Li2SnGeS4 [#8], substitutional Bi impurity at the Sn site, 1 in 4
functional: DFT-PBEsol
calculated max. energy gap near E_F: 1.202 eV
calculated electronic gap between occupied and empty levels: 0.000 eV

wolframite-type scandium orthotantalate
functional: DFT-HSE06
calculated max. energy gap near E_F: 5.800 eV
calculated electronic gap between occupied and empty levels: 5.800 eV